Simulation summary

In the lab, MgO (Fm-3m) shows a band gap of 7.5 eV (cubic). We ran G0W0 from r²SCAN on MgO (Fm3̄m, No. 225) (gap: G0W0, wavelength: 589, thickness: 500) and found that its computed G₀W₀ quasiparticle gap to which the spectrum is aligned is 8.14 eV.